According to DFT-r2SCAN, BaMg2Au (R3m) has a density of electronic states g(E) within roughly 0.2 eV on either side of the Fermi level of 0.609 states/eV per atom and an average Fermi velocity of 5.093 10⁵ m/s.